HgZn2SeTe2 in P3m1, neutral Cu interstitial, 36-atom cell, from the pure elements
functional: r2SCAN+SOC
remark: doubtful
E_form: 1.62 eV

ScRh3B4 in P63/m, neutral Sc vacancy, 32-atom cell, from the pure elements
functional: mBEEF
remark: doubtful: it includes the strain energy of another functional's geometry
E_form: 4.55 eV

Y3Au7Ga4 in P-1, neutral Au vacancy (next to 6 Au, 2 Ga and 4 Y), 28-atom cell, from the pure elements
functional: PET-MAD-S 1.6 (machine-learned potential)
remark: doubtful: a label or description may not fit the structure that was computed
E_form: 0.76 eV

Cd6S4SeTe in R3, neutral Vac(S) (site 1 of 2), 24-atom cell, from the pure elements
functional: PBEsol
E_form: 2.66 eV

MgCdZnO3 in P-4m2, neutral O vacancy (next to 2 Cd and 2 Zn), 48-atom cell, from the pure elements
functional: HSE06
E_form: 2.95 eV

CdZn7S7Se in Pm, neutral S vacancy (site 7 of 7), 32-atom cell, from the pure elements
functional: PBEsol+D3(BJ)
remark: doubtful: it includes the strain energy of another functional's geometry
E_form: 4.41 eV

Ta4MoSe10 in Cm, neutral Se vacancy (site 1 of 10), 45-atom cell, from the pure elements
functional: rev-vdW-DF2
remark: doubtful: it includes the strain energy of another functional's geometry
E_form: 2.71 eV

ReVW2S8 in Pmm2, neutral Va(W) (site 2 of 2), 24-atom cell, from the pure elements
functional: SevenNet-l3i5+D3(BJ) (machine-learned potential)
E_form: 4.26 eV

In3RhIr2Mg3 in P-62m, neutral B(i), 27-atom cell, from the pure elements
functional: HSE06
remark: doubtful: it includes the strain energy of another functional's geometry
E_form: -0.74 eV

Ga5In2As2Sb5 in Imm2, neutral Vac(Ga) (site 2 of 3), 28-atom cell, from the pure elements
functional: vdW-DF-cx
remark: doubtful: it includes the strain energy of another functional's geometry
E_form: 2.27 eV

AuKRbP in Amm2, neutral K(i), 32-atom cell, from the pure elements
functional: AM05
remark: doubtful: it includes the strain energy of another functional's geometry
E_form: 2.10 eV

MnMg2CaSe4 in Fmmm, neutral Vac(Mg), 32-atom cell, from the pure elements
functional: PBEsol
E_form: 2.62 eV

BiCu2Sc2 in P4/mbm, neutral Vac(Bi), 30-atom cell, from the pure elements
functional: HSE06
remark: doubtful: it includes the strain energy of another functional's geometry
E_form: 2.76 eV

WNb in P4/nmm, neutral Vac(Nb), 32-atom cell, W-rich
functional: PBEsol
E_form: 3.93 eV

Bi4Hf5 in I4/m, neutral Bi(i), 27-atom cell, Bi-rich
functional: PBEsol
E_form: 2.57 eV

Mg3Rb2GeP4 in C222, neutral He(i), 30-atom cell, from the pure elements
functional: r²SCAN
E_form: 0.46 eV

Co4Hf3Si4 in Immm, neutral Si(Co), 33-atom cell, from the pure elements
functional: HSE06
remark: doubtful: it includes the strain energy of another functional's geometry
E_form: -0.12 eV

ordered Zr0.5Ti0.5Te2 in P2/m, neutral Vac(Ti), 48-atom cell, from the pure elements
functional: mBEEF
remark: doubtful: it includes the strain energy of another functional's geometry
E_form: 3.96 eV

PbCuK2N6O12 in Fmmm, neutral Vac(K), 44-atom cell, from the pure elements
functional: HSE06
remark: doubtful: it includes the strain energy of another functional's geometry
E_form: 4.02 eV

Pd3As in P1, neutral Vac(As), 32-atom cell, Pd-rich
functional: HSE06
remark: doubtful: it includes the strain energy of another functional's geometry
E_form: 0.68 eV

SnRh2Ti in I4/mmm, neutral Sn(Ti), 32-atom cell, from the pure elements
functional: r²SCAN
E_form: 2.47 eV

AgNa2Cl3 in I4/mmm, neutral Vac(Na), 30-atom cell, from the pure elements
functional: MACE-MPA-0 (machine-learned potential)
E_form: 3.24 eV

Fe3PtNi4 in R-3m, neutral Ni vacancy (next to 6 Fe and 6 Ni), 32-atom cell, from the pure elements
functional: MACE-MPA-0 (machine-learned potential)
E_form: 1.66 eV

Sr2AuSb in P4/mmm, neutral Sr vacancy, 32-atom cell, from the pure elements
functional: MACE-MPA-0 (machine-learned potential)
E_form: 2.20 eV

ZnPt5As in P4/mmm, neutral Zn(As), 28-atom cell, from the pure elements
functional: r2SCAN+D3(BJ)+SOC
remark: doubtful: it includes the strain energy of another functional's geometry
E_form: 0.76 eV

IrRuCaSi2 in I-4m2, neutral Vac(Ir), 25-atom cell, from the pure elements
functional: PET-OMAD-S (machine-learned potential)
E_form: 3.02 eV

Cu5Rh4 in I4/mmm, neutral N(i), 27-atom cell, Rh-rich
functional: rev-vdW-DF2
remark: doubtful: it includes the strain energy of another functional's geometry
E_form: 1.46 eV

Pt3RhCa2 in R-3m, neutral H(i), 24-atom cell, from the pure elements
functional: rev-vdW-DF2
remark: doubtful: it includes the strain energy of another functional's geometry
E_form: 0.42 eV

AsS2, neutral S vacancy (next to 1 S) in a sheet, 30-atom cell, S-rich
functional: HSE06
remark: doubtful: it includes the strain energy of another functional's geometry
E_form: 0.91 eV

InRu3Sc4 in P4/mmm, neutral Vac(In), 32-atom cell, from the pure elements
functional: vdW-DF3-opt1
remark: doubtful: it includes the strain energy of another functional's geometry
E_form: 1.50 eV

NbZrBaNaO6 in F-43m, neutral Na(i), 30-atom cell, from the pure elements
functional: SevenNet-l3i5 (machine-learned potential)
E_form: 0.60 eV

Pt2La3Ca in Pmc21, neutral Vac(La) (site 1 of 3), 24-atom cell, from the pure elements
functional: HSE06
remark: doubtful: it includes the strain energy of another functional's geometry
E_form: 1.52 eV